DFT results

According to r²SCAN+U, Cr2SiO4 (Fddd) has a net moment of 0.00 μB per atom.
At the DFT-r2SCAN level, AgHf(BO3)2 (C2/c) shows a net moment of 0.00 μB per atom.
At the DFT-r2SCAN level, ZnPdCoHf (F-43m) shows a net moment of 0.00 μB per atom.
At the DFT-r2SCAN level, Cu2Te2O5Br2 (P-4) shows a net moment of 0.00 μB per atom.
At the r²SCAN+U level, Zn5MnO10B2 (Pmc21) shows a net moment of 0.17 μB per atom.
According to DFT-r2SCAN, SrZn2F7 (Cmmm) has a net moment of 0.10 μB per atom.
At the r²SCAN+U level, NpO6S (P21/c) shows a net moment of 0.12 μB per atom.
At the DFT-r2SCAN level, Al2IrNiCo2Fe2 (P-4m2) shows a net moment of 1.31 μB per atom.
According to DFT-r2SCAN, Ni14WNb (P4/mmm) has a net moment of 0.24 μB per atom.
According to r²SCAN+U, MnP3O9 (P212121) has a net moment of 0.00 μB per atom.
At the DFT-r2SCAN level, Ba5Si (C2/m) shows a net moment of 0.00 μB per atom.
At the DFT-r2SCAN level, Fe14NiIr (Cmmm) shows a net moment of 2.48 μB per atom.
According to r²SCAN+rVV10, Pu2CsBr5 (Immm) has a net moment of 1.50 μB per atom.
At the DFT-r2SCAN level, Fe9Nb2Y (R-3m) shows a net moment of 1.52 μB per atom.
According to r²SCAN+U, Li4V2OF7 (Cm) has a net moment of 0.00 μB per atom.
According to DFT-r2SCAN, CsEu(SO4)2 (P-3) has a net moment of 0.50 μB per atom.